formula & symmetry & functional & result \\
\hline
Al2O7Sb2Sr & R-3, rhombohedral & r2SCAN & net magnetization 0.0 Bohr magnetons per atom \\
Li6Nb2O7 & P-1, triclinic & r2SCAN & V/N 10 Å^3/atom \\
Al2AsBi & P-4m2, tetragonal & r2SCAN+rVV10 & enthalpy of formation -0.2 eV atom⁻¹ \\
GaTa2 & I4/mcm, tetragonal & r2SCAN & elongation of the equilibrium crystal habit 1; flatness of the Wulff polyhedron 1.09; surface area fraction of the dominant form on the equilibrium crystal shape 43 %; mean specific surface energy of the Wulff polyhedron 2.565 J/m2; ΔEf (5 nm particle) 0.024 eV atom⁻¹; Wulff crystal sphericity 0.97 \\